Q: What does r2SCAN meta-GGA give for BaGaSn (#194)?
A: The unscreened Drude plasma frequency ħω_p is 2.53 eV, the smallest principal value of unscreened ħω_p is 2.43 eV, the energy of the lowest plasmon mode is 10.97 eV, the percentage of solar radiation absorbed by an opaque slab is 54 %, the light transmittance τ_v of a 10 nm layer is 26 % and the hyperbolic window width is 0.00 eV.

Task: estimate the r2SCAN+rVV10 result for Li3Sr2HgSb4 (P-4m2).
Answer: interband ε_2 at 0.5 eV 9.9, interband ε_2 at 0.75 eV 3.2, interband ε_2 at 1 eV 3.6, interband ε_2 at 1.25 eV 4.2, interband ε_2 at 1.5 eV 4.5 and interband ε_2 at 2 eV 7.0